Simulation summary

Compound	Case	Functional	net atoms-in-molecules (AIM) charge of the adsorbate [e]	ΔΦ (after minus before adsorption) [eV]	Harmonic ν_max of the adsorbate [1/cm]
CH3OH adsorbed on ethylbenzene-precovered Mo(321) (1.2 PhEt/nm²)	1.67 nm² cell, PhEt: ethylbenzene	rev-vdW-DF2	-0.08	-0.16	3113